| crystal | space group | functional | result | experiment |
|---|---|---|---|---|
| YF3 | Pm-3m | r2SCAN | density 2.94 g/cm³; cohesive energy 6.06 eV atom⁻¹ | YF3 (Pnma): density 5.069 g/cm³, cohesive energy 6.14 eV per atom (heats of formation) |
| La2SiO4 | P21, no. 4 | r2SCAN | density 5.29 g/cm³; energy relative to the most stable decomposition products 66 meV/atom; cohesive energy 6.74 eV atom⁻¹ | - |
| Lu2Ta3ReRu8OsSn5 | P1 | r2SCAN | density 13.50 g/cm³; energy relative to the most stable decomposition products 35 meV/atom; cohesive energy 6.17 eV atom⁻¹; electronic DOS g(EF) 0.02 per eV per atom | - |
| Ga2TaSe5 | Pc, no. 7 | r2SCAN+rVV10 | density 5.86 g/cm³; energy relative to the most stable decomposition products 39 meV/atom; cohesive energy 4.24 eV atom⁻¹ | - |